DFT results

| crystal | symmetry | system | method | remark | result |
|---|---|---|---|---|---|
| Ta7Mo | P4/mmm, tetragonal | Re_Mo, 1 out of 4 | r2SCAN meta-GGA | - | DOS near E_F (about ±0.4 eV) 1.121 states/eV per atom |
| Mg5YPt | Cmcm, orthorhombic | Ni_Pt, 1 out of 6 | HSEsol | - | DOS near E_F (about ±0.4 eV) 0.402 states/eV per atom |
| Mg6InGa5 | C2/m, monoclinic | V_Mg^{0} (next to 6 Ga, 2 In and 4 Mg), 24-atom supercell | HSE12s | - | DOS near E_F (about ±0.4 eV) 0.338 states/eV per atom |
| HfNb2Si2C5 | Cm, monoclinic | Y_Nb (site 1 of 2), 1 out of 6 | SCAN+rVV10 | - | DOS near E_F (about ±0.4 eV) 0.311 states/eV per atom |
| Ti3Pd5 | P4/mmm | Hf substituting for Pd (next to 9 Pd and 5 Ti), 1 in 20 | r2SCAN+SOC | - | DOS near E_F (about ±0.4 eV) 0.838 states/eV per atom |
| V3Mn4Ga | Pmmm | - | optPBE-vdW | doubtful: the result may owe much to the strain of another method's geometry | DOS near E_F (about ±0.4 eV) 0.780 states/eV per atom; spin polarisation in the vicinity of the Fermi level -23.66 %; maximum local spin moment 1.647 Bohr magnetons |
| TiNb5Mo6 | Immm, orthorhombic | - | HSEsol | - | DOS near E_F (about ±0.4 eV) 0.755 states/eV per atom |
| Mg3Sc3CuGe2 | P31m, trigonal | Pb_Ge, 1 out of 6 | HSE06 hybrid DFT | - | DOS near E_F (about ±0.4 eV) 0.316 states/eV per atom |
| Sc2Co6B | Fm-3m, cubic | Co_Sc^{0}, 36-atom supercell | r2SCAN meta-GGA | - | DOS near E_F (about ±0.4 eV) 0.724 states/eV per atom; spin polarisation in the vicinity of the Fermi level -73.17 %; total spin magnetic moment of the cell 23 Bohr magnetons; maximum local spin moment 2.101 Bohr magnetons |
| LaY5As6 | C2/m | neutral La-on-Y antisite (site 3 of 3), 36-atom cell | GGA-PBEsol | - | DOS near E_F (about ±0.4 eV) 0.130 states/eV per atom |
| Y3RhGa3Si2 | P31m, trigonal | Y_i^{0}, 27-atom supercell | HSE06 hybrid DFT | - | DOS near E_F (about ±0.4 eV) 0.287 states/eV per atom |
| K2LiHgF6 | Fm-3m, cubic | - | r2SCAN-L | - | DOS near E_F (about ±0.4 eV) 0.454 states/eV per atom |
| Ti4MoNi | P4/mmm, tetragonal | V_Mo^{0}, 24-atom supercell | N12 | - | DOS near E_F (about ±0.4 eV) 1.369 states/eV per atom |
| K3ScTa2O9 | P-3m1, trigonal | - | GGA-PBEsol | - | DOS near E_F (about ±0.4 eV) 0.572 states/eV per atom |
| Cr2WMoC4 | Pmm2, orthorhombic | V_Cr^{0} (site 1 of 2), 32-atom supercell | r2SCAN+rVV10 | - | DOS near E_F (about ±0.4 eV) 0.341 states/eV per atom |
| Ba2AgZn3In4 | C222, orthorhombic | - | HISS | - | DOS near E_F (about ±0.4 eV) 0.448 states/eV per atom |
| C11b Cr2Al | I4/mmm, tetragonal | Cd_Al, 1 out of 9 | optB88-vdW | - | DOS near E_F (about ±0.4 eV) 0.792 states/eV per atom |
| Ti3SiGe2 | P6_3/mmc, hexagonal | - | GGA-PBEsol | - | DOS near E_F (about ±0.4 eV) 0.410 states/eV per atom |
| PtPdCu6 | P4/mmm, tetragonal | - | MS-B86bl | - | DOS near E_F (about ±0.4 eV) 0.458 states/eV per atom |
| Ta11Nb | C2/m, monoclinic | V_Ta^{0} (site 3 of 5), 36-atom supercell | GGA-PBEsol | - | DOS near E_F (about ±0.4 eV) 1.282 states/eV per atom |
| Hf2Ti4In2C | I4/mmm, tetragonal | In_Ti^{0}, 36-atom supercell | HSE06 hybrid DFT | - | DOS near E_F (about ±0.4 eV) 0.602 states/eV per atom |
| Ti35Sn | P6/mmm, hexagonal | - | DFT-LDA | - | DOS near E_F (about ±0.4 eV) 1.198 states/eV per atom |
| Ti3C2Si | P63/mmc | - | r2SCAN+rVV10 | - | DOS near E_F (about ±0.4 eV) 0.303 states/eV per atom |
| Pt2CuAl | P4/mmm, tetragonal | Si_Al, 1 out of 8 | GGA-PBEsol | - | DOS near E_F (about ±0.4 eV) 0.210 states/eV per atom |
| trigonal BaSi2 | - | - | MS-B86bl | - | DOS near E_F (about ±0.4 eV) 0.272 states/eV per atom |
| Sc3PdCu8 | P3m1, trigonal | Pd_Cu^{0} (site 1 of 4), 36-atom supercell | GGA-PBEsol | - | DOS near E_F (about ±0.4 eV) 0.606 states/eV per atom |
| Sr3CaPt2Pd | R3m | - | GGA-PBEsol | - | DOS near E_F (about ±0.4 eV) 0.324 states/eV per atom; Hill-averaged shear modulus G_H 21.04 GPa; polycrystalline Young's modulus (Hill) 55.27 GPa; maximum phonon frequency at Γ (simulation cell) 179.0 cm^-1; enthalpy of mixing ΔH_mix from the R-3m end members Ca4Pt2Pd and Sr4Pt2Pd 18.30 meV per atom; ν_VRH 0.313 |
| cubic TiAl3 | - | Co_Ti, 1 out of 8 | r2SCAN meta-GGA | - | DOS near E_F (about ±0.4 eV) 0.455 states/eV per atom |
| cubic perovskite SrFeO3 | Pm-3m | K substituting for Sr, 1 in 8 | MVS | - | DOS near E_F (about ±0.4 eV) 0.191 states/eV per atom; spin polarisation in the vicinity of the Fermi level 0.90 %; maximum local spin moment 3.393 Bohr magnetons |
| La2CoSi | R3m | - | HSE03 | - | DOS near E_F (about ±0.4 eV) 0.870 states/eV per atom |
| Ti2WAl | Fm-3m, cubic | Nb_Ti, 1 out of 16 | HSE06 hybrid DFT | - | DOS near E_F (about ±0.4 eV) 0.490 states/eV per atom |
| Ta7VC8 | P-1, triclinic | - | HSE06 hybrid DFT | - | DOS near E_F (about ±0.4 eV) 0.280 states/eV per atom |